Computed values

compound; system; functional; remark; initial-state O 1s core-level binding energy shift relative to the O average in the defect-free film [eV]; initial-state O 1s core-level binding energy shift relative to the same atom in the defect-free structure [eV]
amorphous In-Zn oxide (In:Zn = 1:3); "O atom (neighbours Zn at 1.94 Å (which has 4 O), Zn at 1.99 Å (4 O), Zn at 2.06 Å (4 O), Zn at 2.07 Å (4 O); 3.94 Å from the defect) at an O vacancy (charge 0; the missing O was bonded to 4 Zn; nearest metals Zn at 1.2 Å, Zn at 1.5 Å, Zn at 2.6 Å, Zn at 3.0 Å and Zn at 3.0 Å)"; r²SCAN; "not checked against measurements; a learned potential made the glass; it may ionize in a larger cell; includes a lasting rearrangement of the glass; with the core hole its sign may differ"; 0.25; 0.53
In-Ga-Zn oxide (amorphous, 1:2:1 metal atomic ratio); "O atom (bonded to 2 Ga and 1 Zn; 3.19 Å from the defect) at an O vacancy (charge +2; the missing O was bonded to 1 In, 1 Ga and 1 Zn; nearest metals Zn at 2.5 Å, In at 2.8 Å, Ga at 2.9 Å, Ga at 3.2 Å and Zn at 3.3 Å)"; r²SCAN; "not checked against measurements; a learned potential made the glass; without the cell's charged background, about 0.2 eV higher per unit of positive charge; with the core hole its sign may differ"; 0.06; 0.17
amorphous indium zinc oxide with an atomic In:Zn ratio of 2:1; "O atom (bonded to 2 In and 2 Zn; 3.12 Å from the defect) at an O vacancy with one H 3.7 Å away (charge -1; as H on metal; the missing O was bonded to 1 In and 2 Zn; the metals nearest to the vacant site are Zn at 1.7 Å, In at 1.8 Å, Zn at 1.8 Å, Zn at 3.0 Å and In at 3.4 Å)"; r²SCAN; "not checked against measurements; a learned potential made the glass; it may ionize in a larger cell; metals trap two of the electrons, and in HSE06 such forms are almost never as stable as charge +1; without the cell's charged background, about 0.2 eV higher per unit of positive charge; with the core hole its sign may differ"; -0.01; -0.15
amorphous indium gallium oxide with an atomic In:Ga ratio of 1:2; "O atom (bonded to 1 In and 2 Ga; 3.11 Å from the defect) at an O vacancy holding one H (charge +1; as H on metal; the missing O was bonded to 3 Ga; nearest metals Ga at 1.6 Å, Ga at 2.8 Å, Ga at 2.9 Å, In at 3.1 Å and Ga at 3.5 Å)"; r²SCAN; "not checked against measurements; a learned potential made the glass; without the cell's charged background, about 0.2 eV higher per unit of positive charge; with the core hole its sign may differ"; 0.62; 0.02
amorphous Ga2O3; "O atom (bonded to 3 Ga; 3.49 Å from the defect) at interstitial H (charge -1; as H on metal; nearest metals Ga at 1.6 Å, Ga at 2.3 Å, Ga at 3.0 Å, Ga at 3.1 Å and Ga at 3.2 Å)"; r²SCAN; "not checked against measurements; a learned potential made the glass; usually not the lowest form at this charge; without the cell's charged background, about 0.2 eV higher per unit of positive charge; with the core hole its sign may differ"; -0.54; 0.17
In-Ga-Zn oxide (amorphous, 10:1:1 metal atomic ratio); "O atom (of a hydroxyl; neighbours In at 2.23 Å (which has 6 O), In at 2.26 Å (6 O), In at 2.48 Å (6 O); H at 0.977 Å; 0.98 Å from the defect) at interstitial H (charge -1; as a hydroxyl; nearest metals In at 2.4 Å, In at 2.7 Å, In at 2.8 Å, Ga at 2.9 Å and In at 3.4 Å)"; r²SCAN; "not checked against measurements; a learned potential made the glass; the structure isn't a minimum in HSE06; it may ionize in a larger cell; metals trap two of the electrons, and in HSE06 such forms are almost never as stable as charge +1; includes a lasting rearrangement of the glass; without the cell's charged background, about 0.2 eV higher per unit of positive charge; with the core hole its sign may differ"; 0.90; 1.22
amorphous In2O3; "O atom (bonded to 4 In; 3.38 Å from the defect) at an O vacancy (charge +2; the missing O was bonded to 3 In; nearest metals In at 2.2 Å, In at 2.4 Å, In at 2.6 Å, In at 3.0 Å and In at 3.4 Å)"; r²SCAN; "not checked against measurements; a learned potential made the glass; without the cell's charged background, about 0.2 eV higher per unit of positive charge; with the core hole its sign may differ"; 0.36; 0.12
amorphous indium zinc oxide with an atomic In:Zn ratio of 1:5; "O atom (bonded to 4 Zn; 3.21 Å from the defect) at an O vacancy (charge 0; the missing O was bonded to 1 In and 3 Zn; nearest metals Zn at 1.7 Å, In at 1.8 Å, Zn at 2.1 Å, Zn at 2.2 Å and Zn at 3.2 Å)"; r²SCAN; "not checked against measurements; a learned potential made the glass; includes a lasting rearrangement of the glass; with the core hole its sign may differ"; 0.14; 0.10
amorphous indium zinc oxide with an atomic In:Zn ratio of 1:1; "O atom (neighbours Zn at 2.04 Å (which has 4 O), Zn at 2.05 Å (4 O), Zn at 2.07 Å (4 O), In at 2.07 Å (4 O); 2.31 Å from the defect) at an O vacancy (charge +2; the missing O was bonded to 2 In and 2 Zn; nearest metals In at 2.1 Å, In at 2.2 Å, Zn at 2.4 Å, Zn at 2.7 Å and Zn at 3.3 Å)"; r²SCAN; "not checked against measurements; a learned potential made the glass; without the cell's charged background, about 0.2 eV higher per unit of positive charge; with the core hole its sign may differ"; 0.53; 0.61
In-Ga-Zn oxide (amorphous, 2:1:3 metal atomic ratio); "O atom (bonded to 1 In and 3 Zn; 3.13 Å from the defect) at an O vacancy (charge 0; the missing O was bonded to 3 In and 1 Zn; nearest metals Zn at 1.9 Å, In at 1.9 Å, In at 2.1 Å, In at 2.3 Å and Ga at 3.3 Å)"; r²SCAN; "not checked against measurements; a learned potential made the glass; with the core hole its sign may differ"; -0.07; 0.09
In-Ga-Zn oxide (amorphous, 5:1:6 metal atomic ratio); "O atom (bonded to 1 Ga and 2 Zn; 3.09 Å from the defect) at an O vacancy holding one H (charge -1; as H on metal; the missing O was bonded to 3 In and 1 Ga; nearest metals In at 2.2 Å, In at 2.6 Å, Ga at 2.7 Å, In at 2.8 Å and In at 3.3 Å)"; r²SCAN; "not checked against measurements; a learned potential made the glass; it may ionize in a larger cell; metals trap two of the electrons, and in HSE06 such forms are almost never as stable as charge +1; without the cell's charged background, about 0.2 eV higher per unit of positive charge; with the core hole its sign may differ"; -0.30; -0.31
amorphous indium gallium oxide with an atomic In:Ga ratio of 1:5; "O atom (bonded to 3 Ga; 3.63 Å from the defect) at an O vacancy (charge +2; the missing O was bonded to 3 Ga; nearest metals Ga at 2.1 Å, Ga at 2.4 Å, Ga at 3.0 Å, Ga at 3.1 Å and Ga at 3.6 Å)"; r²SCAN; "not checked against measurements; a learned potential made the glass; includes a lasting rearrangement of the glass; without the cell's charged background, about 0.2 eV higher per unit of positive charge; with the core hole its sign may differ"; 0.28; -0.44
amorphous gallium zinc oxide with an atomic Ga:Zn ratio of 1:2; "O atom (bonded to 1 Ga and 2 Zn; 2.83 Å from the defect) at an O vacancy (charge 0; the missing O was bonded to 2 Ga and 1 Zn; nearest metals Zn at 1.5 Å, Ga at 1.9 Å, Ga at 2.4 Å, Ga at 2.9 Å and Zn at 3.2 Å)"; r²SCAN; "not checked against measurements; a learned potential made the glass; includes a lasting rearrangement of the glass; with the core hole its sign may differ"; -0.34; -0.16
amorphous In-Ga-Zn oxide (In:Ga:Zn = 2:3:1); "O atom (bonded to 3 In; 3.58 Å from the defect) at an O vacancy holding one H (charge -1; as H on metal; the missing O was bonded to 2 In and 1 Ga; nearest metals In at 1.6 Å, Ga at 2.4 Å, In at 2.4 Å, Ga at 2.8 Å and Zn at 3.1 Å)"; r²SCAN; "not checked against measurements; a learned potential made the glass; metals trap two of the electrons, and in HSE06 such forms are almost never as stable as charge +1; without the cell's charged background, about 0.2 eV higher per unit of positive charge; with the core hole its sign may differ"; -0.59; -0.20
amorphous Ga-Zn oxide (Ga:Zn = 1:1); "O atom (bonded to 2 Ga and 1 Zn; 3.36 Å from the defect) at interstitial H (charge +1; as a hydroxyl; nearest metals Zn at 2.3 Å, Ga at 2.3 Å, Zn at 2.4 Å, Ga at 2.6 Å and Ga at 2.6 Å)"; r²SCAN; "not checked against measurements; a learned potential made the glass; without the cell's charged background, about 0.2 eV higher per unit of positive charge; with the core hole its sign may differ"; -0.43; 0.10
amorphous Ga-Zn oxide (Ga:Zn = 1:5); "O atom (bonded to 4 Zn; 2.10 Å from the defect) at interstitial H (charge -1; as a hydroxyl; nearest metals Zn at 2.4 Å, Zn at 2.5 Å, Zn at 2.6 Å, Zn at 2.6 Å and Zn at 2.8 Å)"; r²SCAN; "not checked against measurements; a learned potential made the glass; it may ionize in a larger cell; metals trap two of the electrons, and in HSE06 such forms are almost never as stable as charge +1; includes a lasting rearrangement of the glass; without the cell's charged background, about 0.2 eV higher per unit of positive charge; with the core hole its sign may differ"; 0.13; 0.17